Calculated properties

crystal & system & theory & instantaneous restoring force experienced by Cl at time 10.13 fs [eV/Å] & instantaneous restoring force experienced by Cl at time 22.51 fs [eV/Å] & instantaneous restoring force experienced by Cl at time 38.02 fs [eV/Å] & instantaneous restoring force experienced by Cl at time 58.61 fs [eV/Å] & instantaneous restoring force experienced by Cl at time 82.46 fs [eV/Å] \\
\hline
Si(100)-(2×1), with one H on each dimer atom, then modified (H replaced by Cl: 6.8 per nm²) & recoil ejection of Cl from the surface, kick along the outward normal to the Cl atom, which has 1 Cl-Si bond to the surface and is outermost, 1.18 nm² cell at 0 K, one trajectory after a recoil of 5.111 eV & r2SCAN molecular dynamics & 2.74 & 2.40 & 1.89 & 1.01 & 0.36 \\